Calculated properties

DD-r2SCAN predicts that an interstitial tungsten atom (W(i)) in 4H-carborundum (spin-polarized, total moment 0 μB at charge state +2 and 1 μB at charge state +1) (remark: such values missed their lab check) has an emission FWHM at 0 K for electron capture in charge state +2 of 0.30 eV and an emission bandwidth at 0 K for hole capture by a center of charge +1 of 0.30 eV.
ωB97M-V/SMD//B3LYP-D4 gives the aqueous reaction HF + Si(OH)3(NH2) → NH3 + SiF(OH)3 (undissociated molecules at 1 mol/L in pure water, no explicit solvent) (remark: checked against only a few measurements; the continuum hydrates HF too weakly) a reaction free energy at 25 °C of -78.5 kJ/mol and an electronic energy change of the reaction of -76.3 kJ/mol.